r²SCAN run on Y4CoIn3 (P4/mmm, #123) finished: ρλ figure of merit along the worst transport axis = 74.8 ×10⁻¹⁶ Ω m², degree of spin polarization of the current = 29 %
r²SCAN run on TaMo3B2C2 (Amm2, #38) finished: DOS at E_F = 0.25 per eV per atom
HSE06 run on Sr2AlV11O22 (Amm2, #38) finished: computed band gap E_g = 1.31 eV
r2SCAN+rVV10 run on Bi2AsTe (R-3m, #166) finished: incompressibility = 62 GPa
r²SCAN run on Fe3Co3Si2 (R3m) finished: formation energy per atom = -0.38 eV/atom
r²SCAN run on RuPt8 (I4/mmm, #139) finished: net magnetization = 0.47 T, DOS spin polarization at E_F = 1 %
r2SCAN+rVV10 run on C26H32N2 (P-1, #2) finished: average volume of carbon atoms by Bader partitioning = 9.4 Å^3, average volume of hydrogen atoms by Bader partitioning = 6.8 Å^3, average volume of nitrogen atoms by Bader partitioning = 9.8 Å^3
r²SCAN run on MgPd4Al3 (P4/mmm, #123) finished: shear modulus μ = 54.0 GPa, E = 145 GPa, negative ratio of transverse to axial strain = 0.34, mass per unit volume = 7.59 g/cc, bulk modulus of elasticity = 150 GPa, universal elastic anisotropy index = 1.6
r2SCAN+U+rVV10 run on K3Tl3MnBr8 (R-3m, #166) finished: average volume of potassium atoms by Bader partitioning = 21.8 Å^3, average volume of thallium atoms by Bader partitioning = 33.2 Å^3, average volume of manganese atoms by Bader partitioning = 12.8 Å^3, average volume of bromine atoms by Bader partitioning = 40.4 Å^3
r²SCAN run on Ti2Co3Ge2 (R3m) finished: ρλ figure of merit along the worst transport axis = 30.5 ×10⁻¹⁶ Ω m², degree of spin polarization of the current = 100 %
r2SCAN+rVV10 run on KGdThTe6 (Amm2, #38) finished: net magnetization = 0.25 T
r2SCAN + spin-orbit coupling run on rock-salt CaO (Fm-3m) finished: spin-orbit splitting energy Δ_0 of the valence band = 0.040 eV, valence-band spin splitting = 0.00 meV, valence-band spin-splitting constant = 0.00 eV Å, spin splitting Δ_CB = 0.00 meV, k-linear conduction-band spin-splitting coefficient = 0.00 eV Å
r²SCAN run on NaGd(SO4)2·H2O (P3221, #154) finished: 3p-projected electron count per S site in the occupied bands = 1.2, mean energy of the filled sulfur 3p states measured from the valence band edge = -5.97 eV, 2p-projected electron count per O site in the occupied bands = 4.9, mean energy of the filled oxygen 2p states measured from the valence band edge = -2.74 eV
r2SCAN+rVV10 run on RbScCl4 (Pbcn) finished: electron band mass = 30.00 m0
HSE06 run on C20H18N4O15P2V4 (P-1, #2) finished: computed E_g^dir = 2.77 eV
r2SCAN+U run on BiFeO3 (bismuth ferrite) (Pm, #6) finished: 2p-projected electron count per O site in the occupied bands = 5.1, mean energy of the filled oxygen 2p states measured from the valence band edge = -2.63 eV
r²SCAN run on SrSc2Ni3 (P4/mmm, #123) (remark: metallic, and in good metals electrons carry most of the heat) finished: B/G = 2.25, compressional wave velocity = 4.73 km/s, transverse sound velocity = 2.50 km/s, Debye sound velocity v_D = 2.79 km/s, Debye temperature = 318 K, glass limit of κ_lat = 0.79 W/mK
r2SCAN+U run on TlFeSbF6 (P1, #1) finished: density of states effective mass for electrons = 0.97 m0, electron effective density of states (Nc) at 300 K = 2.4e+19 cm⁻³, separation between the lowest conduction band and the next one of the same spin = 0.39 eV, energy separation to the opposite-spin conduction band minimum = 0.05 eV, hole density-of-states effective mass = 27 m0, 300 K effective density of valence-band states N_V = 3.5e+21 cm⁻³
HSE06 run on InGaF4 (C2/c, #15) finished: computed E_g^dir = 4.25 eV, bandgap calculated with spin–orbit coupling (SOC) = 3.79 eV
r²SCAN run on ScHfPt (Pnma, #62) finished: ρλ figure of merit along the worst transport axis = 34.3 ×10⁻¹⁶ Ω m²
r²SCAN run on MgAg2Zn (I-4m2, #119) finished: DOS at E_F = 0.22 per eV per atom
r²SCAN run on Mn2GaCr3Se8 (R-3m, #166) finished: mean Bader charge on manganese atoms = 1.14 e, mean Bader charge on gallium atoms = 1.15 e, mean Bader charge on chromium atoms = 1.28 e, mean Bader charge on selenium atoms = -0.91 e
r2SCAN+rVV10 run on CsCdHSe2 (Cmme) finished: electric field gradient V_zz at H = 0.23 ×10²¹ V/m², asymmetry parameter η of the H EFG tensor = 0.17, unsigned quadrupole coupling constant (QCC) of H = 0.016 MHz, highest nuclear quadrupole resonance frequency of hydrogen = 0.012 MHz, electric field gradient V_zz at Se = 6.45 ×10²¹ V/m², asymmetry parameter η of the Se EFG tensor = 0.12
r²SCAN run on Mg2TiPd9 (P4/mmm, #123) finished: intensity reflection coefficient at 450 nm = 57 %, intensity reflection coefficient at 550 nm = 66 %, intensity reflection coefficient at 633 nm = 67 %, intensity reflection coefficient at 650 nm = 67 %